CuIrGeS4 (Imma), neutral H interstitial, 28-atom cell, from the pure elements
functional: r2SCAN+D3(BJ)-ATM
energy of formation: 1.4 eV

In2Al2PAs3 (P3m1), neutral antisite As on the In sublattice (AsIn) (site 2 of 2), 32-atom cell, from the pure elements
functional: revTPSS
remark: doubtful: it includes the strain energy of another functional's geometry
energy of formation: 1.4 eV

FePtNi2 (I4/mmm), neutral Pt-site vacancy (VPt), 32-atom cell, from the pure elements
functional: DFT-HSE06
remark: doubtful: it includes the strain energy of another functional's geometry
energy of formation: 2.1 eV

Ti2AlO (P63/mmc), neutral antisite Ti on the Al sublattice (TiAl), 32-atom cell, from the pure elements
functional: SCAN+rVV10
remark: doubtful: it includes the strain energy of another functional's geometry
energy of formation: 0.2 eV

Rb2CrF6 (Fm-3m), neutral F-site vacancy (VF), 36-atom cell, from the pure elements
functional: DFT-r2SCAN
remark: doubtful: the reference from which the result counts may be unsound
energy of formation: 2.2 eV

Cd2Zn5Te7 (R3m), neutral Zn vacancy (site 5 of 5), 42-atom cell, from the pure elements
functional: TM
remark: doubtful: it includes the strain energy of another functional's geometry
energy of formation: 2.2 eV

Sn3Si8C3 (Cm), neutral Si-site vacancy (VSi) (site 3 of 8), 42-atom cell, from the pure elements
functional: DFT-HSE06
remark: doubtful: it includes the strain energy of another functional's geometry
energy of formation: 0.7 eV

AgTlSnF6 (P312), neutral Li in an interstitial position (Li_i), 27-atom cell, from the pure elements
functional: AM05
remark: doubtful: it includes the strain energy of another functional's geometry
energy of formation: -1.8 eV

CsRbIn2O2 (Cm), neutral In-site vacancy (VIn) (site 2 of 2), 36-atom cell, from the pure elements
functional: r2SCAN+rVV10
remark: doubtful: it includes the strain energy of another functional's geometry
energy of formation: 1.7 eV

Mg3Sc6O (R-3m), neutral antisite Mg on the Sc sublattice (MgSc) (site 1 of 2), 40-atom cell, from the pure elements
functional: DFT-HSE06
remark: doubtful: it includes the strain energy of another functional's geometry
energy of formation: 0.5 eV

KAg3CdC6N6 (P312), neutral Cd interstitial, 34-atom cell, from the pure elements
functional: DFT (LDA)
remark: doubtful: it includes the strain energy of another functional's geometry
energy of formation: 1.1 eV

Sr2Pd4GeBi3 (P-4m2), neutral antisite Pd on the Bi sublattice (PdBi) (5-fold site), 30-atom cell, from the pure elements
functional: WC
remark: doubtful: it includes the strain energy of another functional's geometry
energy of formation: 1.5 eV

Cd4HgZnS6 (P3m1), neutral Hg-on-S antisite (site 5 of 6), 36-atom cell, from the pure elements
functional: PET-OMat-S (machine-learned potential)
energy of formation: 3.2 eV

Ti3AgCu4 (Pmm2), neutral Cu-site vacancy (VCu) (next to 4 Cu and 8 Ti), 32-atom cell, from the pure elements
functional: PET-OMat-S (machine-learned potential)
energy of formation: 1.4 eV

MnVP2O8F2 (P-1), neutral antisite Mn on the P sublattice (Mn_P), 28-atom cell, from the pure elements
functional: r2SCAN+rVV10
energy of formation: 3.5 eV

Co3AuN (Pm-3m), neutral Co vacancy, 35-atom cell, from the pure elements
functional: DFT-PBEsol
energy of formation: 0.8 eV

Ti2Rh (Cmcm), neutral Ti-site vacancy (VTi) (next to 4 Rh and 10 Ti), 36-atom cell, Ti-rich
functional: BEEF-vdW
remark: doubtful: it includes the strain energy of another functional's geometry
energy of formation: 2.1 eV

BaAlGeF (P4/nmm), neutral Cu in an interstitial position (Cu_i), 32-atom cell, from the pure elements
functional: DFT-PBEsol
energy of formation: 1.5 eV

lutetium tantalate (P21/c), neutral interstitial Ta (Ta_i), 48-atom cell, from the pure elements
functional: r2SCAN+rVV10
energy of formation: 5.2 eV

TiTaGe (P31m), neutral Ti-site vacancy (VTi), 27-atom cell, from the pure elements
functional: DFT-HSE06
remark: doubtful: it includes the strain energy of another functional's geometry
energy of formation: 1.3 eV

LiScTi2O6 (Pmc21), neutral Li vacancy, 40-atom cell, from the pure elements
functional: DFT-r2SCAN
energy of formation: 5.3 eV

MgZn7SeTe7 (Cm), neutral interstitial Te (Te_i), 32-atom cell, from the pure elements
functional: DFT-r2SCAN
energy of formation: 2.7 eV

NbPt12Zn3 (P4/mmm), neutral Pt-on-Zn antisite (site 2 of 2), 32-atom cell, from the pure elements
functional: DFT-PBEsol
energy of formation: 1.5 eV

La3PtSi3 (P-1), neutral Pt interstitial, 28-atom cell, from the pure elements
functional: PET-MAD-S 1.6 (machine-learned potential)
energy of formation: -0.2 eV

WVS3Se (P3m1), neutral interstitial Se (Se_i), 36-atom cell, from the pure elements
functional: DFT-r2SCAN
remark: doubtful: it includes the strain energy of another functional's geometry
energy of formation: 2.3 eV

Cd3Zn5S5Se3 (P1), neutral antisite S on the Se sublattice (SSe) (next to 3 Cd and 1 Zn), 32-atom cell, from the pure elements
functional: DFT-PBEsol
energy of formation: -0.3 eV

Fr2Se3 (Cc), neutral O in an interstitial position (O_i), 30-atom cell, Se-rich
functional: DFT-HSE06
remark: doubtful: it includes the strain energy of another functional's geometry
energy of formation: -1.1 eV

V4W3Mn (P4/mmm), neutral W vacancy (8-fold site), 32-atom cell, from the pure elements
functional: DFT-PBEsol
energy of formation: 3.8 eV

Ge7Si4C (Cm), neutral Ge vacancy (site 2 of 7), 36-atom cell, from the pure elements
functional: DFT-HSE06
remark: doubtful: it includes the strain energy of another functional's geometry
energy of formation: 2.4 eV

Au2CuSn4 (C2/m), neutral interstitial Sn (Sn_i), 28-atom cell, from the pure elements
functional: SG4
remark: doubtful: it includes the strain energy of another functional's geometry
energy of formation: 1.1 eV

In3Ga2P2Sb3 (C2), neutral P vacancy, 30-atom cell, from the pure elements
functional: DFT-PBEsol
energy of formation: 2.3 eV

Hf3TiSe8, neutral Hf vacancy (site 2 of 2) in a sheet, 36-atom cell, from the pure elements
functional: WC
remark: doubtful: it includes the strain energy of another functional's geometry
energy of formation: 7.2 eV